Formula & Symmetry & System & Method & Remark & Result \\
\hline
V_O–S complex near the a-SiO$_2$/a-InGaZnO$_4$ interface & - & in the amorphous InGaZnO$_4$, 1.3 Å away from interface 1 & r2SCAN meta-GGA & one site in one model; not checked against measurements & E$_{bind}$ of S (isolated-atom reference, positive = stable against loss of the atom), same charge 0 with and without the atom 4.25 eV \\
4H-SiC:Ga (P63mc, 1.56% of Si sites, [Ga] = 7.6×10²⁰ cm⁻³) & - & periodic neutral impurity centers of 3m symmetry, hexagonal site with a first shell of 4 C, pristine r2SCAN lattice vectors, non-SOC calculation & LAK on r²SCAN geometries & not checked against measurements; another form is close in energy, and other methods may prefer it & number of valence-band holes per acceptor 1 \\
aqueous [Ce(C2H3O2)2(H2O)6]⁺ & - & capped square antiprismatic, doublet, ligand bound by 3 carboxyl O; ligand, in any protonation state: acetate & ωB97M-V/SMD//B3LYP-D4 with 12 explicit outer waters & - & total intrinsic atomic orbital (IAO) charge on the outer waters -0.02 e \\
CH3C(O)O adsorbed on Ru(10-15) & - & - & rev-vdW-DF2 & this method missed its lab check & ΔE$_{form}$ with CH$_4$, H$_2$O and H$_2$ gases as the energy reference 0.33 eV \\
gas-phase ion-pair formation e⁻ + SiH3(NMe2) → SiH3⁻ + NMe2⁺ + e⁻ & - & - & CCSD(T)//ωB97X-D3(BJ) & not checked against measurements; a ground state's spin is unsure; the ion is taken intact, though it has a lower isomer & minimum energy thermochemically required for the reaction at 0 K 11.40 eV \\
N on O's site in amorphous In2O3 & - & at an O site originally bonded to In at 2.07 Å, In at 2.08 Å, In at 2.14 Å & HSE06 hybrid DFT & a learned potential made the glass; not checked against measurements, and a related check on crystals missed; a single hole may be bound too weakly; one site in one model & transition level ε(+/0) measured down from the CBM 0.48 eV; transition level ε(0/-) measured down from the CBM -0.06 eV; transition level ε(+/0) measured from the VBM 1.56 eV; transition level ε(0/-) measured from the VBM 2.10 eV \\
GeCl$_3$(NH$_2$)(g) dissociating to GeCl$_3$(g) and NH$_2$(g) & - & - & ωB97M-V//ωB97X-D3(BJ) & not checked against measurements & energy required to break the bond at T = 0 K 3.54 eV \\
(111) surface of m-phase (P21/c) ZrO$_2$ & - & with water at a chemical potential of -1.5 eV from a free molecule's energy at 0 K, lowest termination found & r²SCAN+rVV10 & not checked against measurements & water coverage 4.0 H2O per nm² \\
the aqueous cleavage of the Si-C bond of Si(CH2SiH3)(OH)2-CH2SiH3 (a cluster model of SiC or SiCO) by OH⁻ & - & 3 further explicit waters, etchant at 1 mol/L, associative path & PBE0-D3(BJ)/SMD//B3LYP-D4 & this method missed its lab check; the change with temperature is unreliable & log10 of the pseudo-first-order Eyring rate constant per bond in s⁻¹ at 80 °C and 1 mol/L etchant -4.7 \\
β-Si3N4(0001) with 6.0 NH2 and 6.0 NH per nm² & - & surface N atom (bonded to H and Si, and to Ga of the adsorbate; accepting an H bond from N, donating an H bond to N; level with the adsorbate-free surface's top heavy atom) beside the adsorbed product of the step N-H* + GaMe3 → N-GaMe2* + CH4, coverage 0.67 per nm² & HSE06 ΔSCF on r²SCAN+rVV10 geometries & its lab check passed, but had no case like this; the product may have lower forms & N 1s binding energy (referenced to the vacuum level of the adsorbate-free surface, calibrated to one measured line) 400.96 eV; ΔBE(N 1s) vs. the substrate peak 0.52 eV \\
wurtzite-type ZnO with calcium substituted on 50% of the cation sites & - & stress-free, single Zn$_{24}$Ca$_{24}$O$_{48}$ special quasirandom structure, lowest-barrier path found without constraints for polarization reversal in 48 formula units & HSE06 on r²SCAN+rVV10 geometries & not checked against measurements & ferroelectric switching barrier 15.9 meV per formula unit \\
a-InGaZnO$_4$ (low density, 5.24 g/cc) & - & H atom (neighbours Zn at 1.76 Å (which has 4 O); nearest O at 2.39 and 2.56 Å) with the most spin in its sphere at interstitial H (charge 0; as H on metal; nearest metals Zn at 1.8 Å, Ga at 3.1 Å, Zn at 3.2 Å, In at 3.2 Å and In at 3.3 Å) & r2SCAN meta-GGA & a learned potential made the glass; this form is never the stable one in HSE06 & s-projected atomic spin population (PAW sphere) 0.276 electrons \\
gas-phase dissociative ionization e⁻ + Ge(CH2Ph)Cl3 → Ge(CH2Ph)Cl2 + Cl⁺ + 2 e⁻ & - & - & B2GP-PLYP-D3(BJ)//ωB97X-D3(BJ) & not checked against measurements & minimum energy thermochemically required for the reaction at 0 K 16.85 eV \\
amorphous In-Zn oxide (In:Zn = 1:2) & - & In atom (neighbours O at 2.05, 2.05, 2.08 and 2.10 Å; nearest metal Zn at 3.06 Å; 2.52 Å from the defect) at an O vacancy (charge +1; the missing O was bonded to 4 In; nearest metals In at 1.9 Å, In at 2.0 Å, In at 2.5 Å, Zn at 2.9 Å and In at 3.0 Å) & r2SCAN meta-GGA & not checked against measurements; a learned potential made the glass; it may ionize in a larger cell; this method's Ga and In couplings were 30 to 70% too small in two measured radicals; the isotropic part lacks core polarization; this form is never the stable one in HSE06 & isotropic hyperfine constant A$_{iso}$ of ¹¹⁵In 40.0 MHz; principal value of A(¹¹⁵In) with the smallest magnitude 37.7 MHz; A$_{mid}$(¹¹⁵In) (hyperfine principal value of intermediate magnitude) 38.3 MHz; ¹¹⁵In A-tensor principal value (largest by absolute value) 43.9 MHz \\
glassy Ga$_2$O$_3$ & - & nearest metal to an H on metal at interstitial H (charge -1) & LAK ΔSCF on r²SCAN geometries & not checked against measurements; a learned potential made the glass; without the cell's charged background, about 0.2 eV higher per unit of positive charge; some sites aren't minima in HSE06; some sites include a lasting rearrangement of the glass; most sites probably have a lower form & average Ga 2p binding energy shift for 16 sites occupied by Ga, with respect to the Ga average in the defect-free film -0.35 eV; minimum Ga 2p core-level shift (CLS) across 16 Ga sites, referenced to the mean Ga binding energy in the defect-free film -0.86 eV; Ga 2p chemical shift with respect to the average Ga 2p binding energy in the defect-free film, highest of 16 sites where that atom is gallium 0.11 eV; average Ga 2p BE shift for the 9 sites with 3 O and 1 H nearest neighbors (vs. the Ga mean in the defect-free film) -0.21 eV; average Ga 2p BE shift for the 6 sites with 4 O and 1 H nearest neighbors (vs. the Ga mean in the defect-free film) -0.47 eV \\
Lu$_2$Ni$_2$Al & No. 71 & r²SCAN geometry, a < b < c setting & r²SCAN + Boltzmann transport with a constant mean free path & this method missed its lab check; the bands' parts of the mean Hall coefficient nearly cancel, so unequal scattering could change even its sign; so anisotropic that a polycrystal's value can lie far from the mean & ordinary low-field Hall coefficient R$_H$ for B ∥ a at 295 K (negative for electrons) -3.81 ×10⁻¹⁰ m³/C; ordinary low-field Hall coefficient R$_H$ for B ∥ b at 295 K (negative for electrons) 2.65 ×10⁻¹⁰ m³/C; low-field ordinary Hall coefficient R$_H$ at 295 K for B ∥ c 1.88 ×10⁻¹⁰ m³/C; orientation-averaged normal Hall coefficient at 295 K (low field, negative for n-type conduction) 0.240 ×10⁻¹⁰ m³/C \\